{"formula": "a-HfO2 (6.7 OH/nm²)", "case": "C atom (bonded to H and 2 C; one of 4 alike) of intact adsorbed MgCp2, coverage 0.84 per nm²", "xc": "r2SCAN on r2SCAN+rVV10 geometries", "remark": "one small patch, and a learned potential made the glass; partly dissociated, with a bond stretched by over 18%", "Bader charge on C in the ground state [e]": -0.18, "final-state partial charge on C from Bader analysis, including the charge of the core hole [e]": -1.26, "extra electrons in the adsorbate's Bader volumes with the core hole relative to the ground state (overestimate of charge transfer)": 0.12, "max–min spread in initial-state C 1s chemical shifts among like atoms [eV]": 0.11}
{"formula": "TiSi2(001) (Strukturbericht C54, clean surface)", "case": "C atom (bonded to O and Co, and to 2 Si and Ti of the surface) of intact adsorbed CoCp(CO)2, coverage 0.64 per nm²", "xc": "r2SCAN on r2SCAN+rVV10 geometries", "remark": "the thin slab distorts; the surface is metastable, as it has a lower form; at best metastable, as a reacted form is lower; a bond of the surface opens", "Bader charge on C in the ground state [e]": -0.94, "final-state partial charge on C from Bader analysis, including the charge of the core hole [e]": -1.16, "extra electrons in the adsorbate's Bader volumes with the core hole relative to the ground state (overestimate of charge transfer)": 0.85}
{"formula": "β-Si3N4(0001) termination carrying 6.0 NH2 + 6.0 NH per nm²", "case": "C atom (bonded to 3 F and C; C-F 1.32 to 1.36 Å, C-C 1.55 Å) of intact adsorbed hexafluoroacetylacetone (enol), coverage 0.67 per nm²", "xc": "r2SCAN on r2SCAN+rVV10 geometries", "remark": "at best metastable, as a reacted form is lower", "Bader charge on C in the ground state [e]": 1.82}
{"formula": "hydroxylated α-cristobalite SiO2(101) (single silanols, 4.9 OH/nm²)", "case": "C atom (in C5H13OSi; bonded to 3 H and Si; one of 2 alike) of the adsorbed product of the step O-SiMe2(NMe2)* + iPrOH → O-SiMe2(OiPr)* + HNMe2 (earlier: SiMe2(NMe2)2 binds at O-H and loses NMe2 as HNMe2), coverage 0.61 per nm²", "xc": "r2SCAN on r2SCAN+rVV10 geometries", "remark": "the product may have lower forms", "Bader charge on C in the ground state [e]": -0.80, "final-state partial charge on C from Bader analysis, including the charge of the core hole [e]": -1.42, "extra electrons in the adsorbate's Bader volumes with the core hole relative to the ground state (overestimate of charge transfer)": 0.07, "max–min spread in initial-state C 1s chemical shifts among like atoms [eV]": 0.15}
{"formula": "clean α-Al2O3(0001)", "case": "C atom (bonded to 3 H and C; one of 2 alike) of intact adsorbed GaEt3, coverage 0.73 per nm²", "xc": "r2SCAN on r2SCAN+rVV10 geometries", "remark": "at best metastable, as a reacted form is lower", "Bader charge on C in the ground state [e]": 0.05, "final-state partial charge on C from Bader analysis, including the charge of the core hole [e]": -1.09, "extra electrons in the adsorbate's Bader volumes with the core hole relative to the ground state (overestimate of charge transfer)": 0.11, "max–min spread in initial-state C 1s chemical shifts among like atoms [eV]": 0.07}
{"formula": "clean W(110) surface", "case": "C atom (bonded to 3 H and C) of intact adsorbed EtSH, coverage 0.88 per nm²", "xc": "r2SCAN on r2SCAN+rVV10 geometries", "remark": "at best metastable, as a reacted form is lower; a charge-transfer final state, so the main line may lie higher", "final-state partial charge on C from Bader analysis, including the charge of the core hole [e]": -1.11, "extra electrons in the adsorbate's Bader volumes with the core hole relative to the ground state (overestimate of charge transfer)": 0.48}
{"formula": "Ru(0001)-p(2×2)-O (θ = 1/4, hcp sites)", "case": "C atom (bonded to H, 2 C and Co; one of 9 alike) of intact adsorbed CoCp2, coverage 0.99 per nm²", "xc": "r2SCAN on r2SCAN+rVV10 geometries", "remark": "the hole is probably overscreened in this small cell", "final-state partial charge on C from Bader analysis, including the charge of the core hole [e]": -1.25, "extra electrons in the adsorbate's Bader volumes with the core hole relative to the ground state (overestimate of charge transfer)": 0.89}
{"formula": "clean Ir(111) surface", "case": "C atom (bonded to 2 H and 2 C; one of 2 alike) of intact adsorbed Ru(EtCp)2, coverage 0.98 per nm²", "xc": "r2SCAN on r2SCAN+rVV10 geometries", "remark": "partly dissociated, with a bond stretched by over 18%; at best metastable, as a reacted form is lower; the hole is probably overscreened in this small cell; a charge-transfer final state, so the main line may lie higher", "final-state partial charge on C from Bader analysis, including the charge of the core hole [e]": -1.07, "extra electrons in the adsorbate's Bader volumes with the core hole relative to the ground state (overestimate of charge transfer)": 0.44}